We ran r²SCAN on ZrCoGa (P-62m) and found that its enthalpy of formation is -0.53 eV per atom.

We ran HSE06 on SrSnTeO6 (P312) and found that its enthalpy of formation is -1.81 eV per atom.

When Mg2HgZnS4 (R3m) is calculated with r²SCAN, the enthalpy of formation is -1.12 eV per atom.

We ran r²SCAN+D3(BJ) on RhNbO4 (P2/c) and found that its enthalpy of formation is -2.06 eV per atom.

When TaCoNiSi3 (R3m) is calculated with r²SCAN, the enthalpy of formation is -0.42 eV per atom.

We ran MACE-MPA-0 (machine-learned potential) on K3Mg2ZnAs3O12 (C2) and found that its enthalpy of formation is -1.95 eV per atom.

We ran BEEF-vdW on Ta2MoWSe8 (Pm) (remark: doubtful: it includes the strain energy of another functional's geometry) and found that its enthalpy of formation is -0.64 eV per atom.

We ran r²SCAN on In6Ga2As4SbP3 (Fmm2) and found that its enthalpy of formation is -0.35 eV per atom.

We ran GGA-PBEsol on BaNi2Si (Pmmn) and found that its enthalpy of formation is -0.49 eV per atom.

We ran HSE06 on Ca3Ni2Ga3 (C2/m) (remark: doubtful: it includes the strain energy of another functional's geometry) and found that its enthalpy of formation is -0.40 eV per atom.

When Al5N3As2 (C2) is calculated with MS2 (remark: doubtful: it includes the strain energy of another functional's geometry), the enthalpy of formation is -0.91 eV per atom.

We ran PBEsol+D3(BJ) on Sr2Li2CuAgO4 (C2) (remark: doubtful: it includes the strain energy of another functional's geometry) and found that its enthalpy of formation is -1.74 eV per atom.

When CuO2Br (R-3m) is calculated with HSE06 (remark: doubtful: it includes the strain energy of another functional's geometry), the enthalpy of formation is 0.04 eV per atom.

We ran r²SCAN on LiLaAg2P2 (P-3m1) (remark: doubtful: it includes the strain energy of another functional's geometry) and found that its enthalpy of formation is -0.81 eV per atom.

When Zr6MnSnPb (P-6) is calculated with LDA, the enthalpy of formation is -0.33 eV per atom.

When Ti4AuZn (P4/mmm) is calculated with HSE06 (remark: doubtful: it includes the strain energy of another functional's geometry), the enthalpy of formation is -0.27 eV per atom.